DFT results

Crystal & Symmetry & Functional & Volume [A^3/atom] \\
\hline
BaWO$_{3}$ & Pm-3m, #221 & PET-OMat-S (machine-learned potential) & 14.6 \\